| Formula | Symmetry | Case | Theory | Remark | Result |
|---|---|---|---|---|---|
| paraelectric hexagonal YMnO₃ | - | (101̄0)-plane biaxial strain: +2%, cell clamped out of plane | DFT (PBE) | doubtful: the cells may differ in a second way, such as a distortion that only some of them made, so their differences needn't come from the stated change | energy relative to the unstrained structure 4.745 meV atom⁻¹; half-trace of the in-plane stress tensor (compression negative) 5.561 GPa |
| TiVO4 | Pmn21 | +2.25% shear strain between [001] and [100] | PET-OMat-S (machine-learned potential) | - | energy relative to the unstrained structure 1.251 meV atom⁻¹; tangential stress 1.038 GPa |
| ZrNbP | Pnma | +1.2% (001) biaxial strain | PET-MAD-S 1.6 (machine-learned potential) | - | energy relative to the unstrained structure 4.564 meV atom⁻¹; half-trace of the in-plane stress tensor (compression negative) 3.476 GPa |
| NbW₂MoSi₈ | Cmmm | (100)-plane biaxial strain: +3%, cell clamped out of plane | DFT (r2SCAN) | - | energy relative to the unstrained structure 40.78 meV atom⁻¹; half-trace of the in-plane stress tensor (compression negative) 14.81 GPa |
| Mg₂CdIn₂SiO₈ | Cm | -1.6% (001) biaxial strain | DFT (PBE) | - | energy relative to the unstrained structure 4.166 meV atom⁻¹; half-trace of the in-plane stress tensor (compression negative) -3.297 GPa |
| NbAsI | Cm | -3% uniaxial strain parallel to [100] | PET-OMat-S (machine-learned potential) | - | energy relative to the unstrained structure 3.886 meV atom⁻¹; uniaxial stress σ (positive in tension) -1.300 GPa |
| Au₂Pb | Fd3̄m | -1.6% (001) biaxial strain | DFT (PBEsol) | doubtful: the k-mesh, or the interpolation on it, may be too coarse | energy relative to the unstrained structure 4.644 meV atom⁻¹; half-trace of the in-plane stress tensor (compression negative) -2.248 GPa |
| cubic perovskite CaTiO₃ | - | +1% (001) biaxial strain | DFT (PBE) | - | energy relative to the unstrained structure 2.523 meV atom⁻¹; half-trace of the in-plane stress tensor (compression negative) 3.577 GPa |
| WMoSe₄ | - | sheet, uniaxial ε = +1.6% along the shortest lattice translation | DFT (PBEsol) | - | energy relative to the unstrained structure 2.692 meV atom⁻¹; uniaxial stress as force per unit width (positive for tension) 1.775 N/m |
| W₂MoSi₆ | C2/m | -0.5% (010) biaxial strain | MACE-MPA-0 (machine-learned potential) | - | energy relative to the unstrained structure 1.284 meV atom⁻¹; half-trace of the in-plane stress tensor (compression negative) -3.044 GPa |
| Nb5Al2C3 | R-3m | +2.25% biaxial strain in the (0001) plane | PET-OMAD-S (machine-learned potential) | - | energy relative to the unstrained structure 11.50 meV atom⁻¹; half-trace of the in-plane stress tensor (compression negative) 5.811 GPa |
| Nb3CN2 | P-3m1 | +2.4% biaxial strain in the (0001) plane, other dimensions held | PET-MAD-S 1.6 (machine-learned potential) | - | energy relative to the unstrained structure 22.05 meV atom⁻¹; half-trace of the in-plane stress tensor (compression negative) 13.16 GPa |
| RhAuPb₄ | I422 | +1.6% uniaxial strain parallel to [110] | PET-OMAD-S (machine-learned potential) | - | energy relative to the unstrained structure 1.158 meV atom⁻¹; uniaxial stress σ (positive in tension) 0.993 GPa |
| C15 HfW₂ | - | +1% uniaxial strain parallel to [111] | PET-OMat-S (machine-learned potential) | - | energy relative to the unstrained structure 1.415 meV atom⁻¹; uniaxial stress σ (positive in tension) 2.464 GPa |
| Ge₃SiO₈ | C2/m | sheared by +2.25% between the [100] and [010] axes | rigid-ion Morse (force field) | - | energy relative to the unstrained structure 2.317 meV atom⁻¹; tangential stress 3.615 GPa |
| PtNiAl₂ | Pmn2₁ | -3% (100) biaxial strain | SevenNet-0 (machine-learned potential) | - | energy relative to the unstrained structure 13.04 meV atom⁻¹; half-trace of the in-plane stress tensor (compression negative) -5.277 GPa |
| Tl2CO3 | C2/m | +4.5% biaxial strain in the (010) plane, other dimensions held | SevenNet-0 (machine-learned potential) | doubtful: it relaxed to a cell whose proportions differ from the given one's by over 8% | energy relative to the unstrained structure 8.732 meV atom⁻¹; half-trace of the in-plane stress tensor (compression negative) 1.412 GPa |
| Al₃PAs₂ | P3m1 | +1.2% (0001) biaxial strain | PET-OMAD-S (machine-learned potential) | - | energy relative to the unstrained structure 3.038 meV atom⁻¹; half-trace of the in-plane stress tensor (compression negative) 1.817 GPa |
| ScTaCl₈ | P2 | (001)-plane biaxial strain: +2%, cell clamped out of plane | optB88-vdW | - | energy relative to the unstrained structure 2.777 meV atom⁻¹; half-trace of the in-plane stress tensor (compression negative) 0.787 GPa |
| Na₂Pd₃Ni₃Ge₄ | P6/mmm | -0.5% uniaxial strain parallel to [0001] | PET-OMat-S (machine-learned potential) | - | energy relative to the unstrained structure 0.165 meV atom⁻¹; uniaxial stress σ (positive in tension) -0.633 GPa |
| B3 BeSe | - | -2% uniaxial strain parallel to [110] | DFT (PBEsol) | - | energy relative to the unstrained structure 3.097 meV atom⁻¹; uniaxial stress σ (positive in tension) -2.907 GPa |
| ZrO2 | P42/nmc | +3.6% biaxial strain in the (001) plane | rigid-ion Morse (force field) | doubtful | energy relative to the unstrained structure 61.56 meV atom⁻¹; half-trace of the in-plane stress tensor (compression negative) 23.24 GPa |
| In₂SeS | P6̄m2 | +0.8% (0001) biaxial strain | PBE+D3 | - | energy relative to the unstrained structure 0.898 meV atom⁻¹; half-trace of the in-plane stress tensor (compression negative) 0.632 GPa |
| W₄Se₇Te | Pm | (001)-plane biaxial strain: +1.6%, cell clamped out of plane | r2SCAN+D3(BJ) | - | energy relative to the unstrained structure 7.418 meV atom⁻¹; half-trace of the in-plane stress tensor (compression negative) 3.486 GPa |
| InGa₂ScN₄ | P4̄2m | +1% uniaxial strain parallel to [100] | DFT (PBEsol) | - | energy relative to the unstrained structure 0.382 meV atom⁻¹; uniaxial stress σ (positive in tension) 1.002 GPa |
| RbKDy₂S₄ | C2/m | (001)-plane biaxial strain: -3%, cell clamped out of plane | SevenNet-0 (machine-learned potential) | - | energy relative to the unstrained structure 17.80 meV atom⁻¹; half-trace of the in-plane stress tensor (compression negative) -3.787 GPa |
| TaWC2 | C2/m | -2.25% biaxial strain in the (001) plane, other dimensions held | MACE-MPA-0 (machine-learned potential) | - | energy relative to the unstrained structure 31.12 meV atom⁻¹; half-trace of the in-plane stress tensor (compression negative) -21.74 GPa |
| InCu₇O₄ | C2/m | -0.5% uniaxial strain parallel to [001] | MACE-MPA-0+D3(BJ) (machine-learned potential) | - | energy relative to the unstrained structure 0.018 meV atom⁻¹; uniaxial stress σ (positive in tension) -0.091 GPa |
| Pb₂TiSnO₆ | Pmm2 | (001)-plane biaxial strain: +2.4%, cell clamped out of plane | SevenNet-0 (machine-learned potential) | - | energy relative to the unstrained structure 13.75 meV atom⁻¹; half-trace of the in-plane stress tensor (compression negative) 6.253 GPa |
| Ti3PdSi4 | Pm | -2% biaxial strain in the (001) plane | PET-MAD-S 1.6 (machine-learned potential) | - | energy relative to the unstrained structure 8.379 meV atom⁻¹; half-trace of the in-plane stress tensor (compression negative) -4.593 GPa |
| SnSi₄Ge₅ | I4̄m2 | -0.5% uniaxial strain parallel to [110] | DFT (PBEsol) | - | energy relative to the unstrained structure 0.192 meV atom⁻¹; uniaxial stress σ (positive in tension) -0.481 GPa |
| AlIn₂GaAs₄ | P4̄2m | +1.6% uniaxial strain parallel to [001] | DFT (PBEsol) | - | energy relative to the unstrained structure 1.191 meV atom⁻¹; uniaxial stress σ (positive in tension) 0.980 GPa |